First-principles data

[PET-OMAD-S (machine-learned potential)] ScInAl2N4 (R-3m, No. 166), -3.6% biaxial strain in the (0001) plane: average volume per atom = 9.5 Å3/atom
[PET-MAD-S 1.6 (machine-learned potential)] TiCd2 (P4/nmm, No. 129): average volume per atom = 19.6 Å3/atom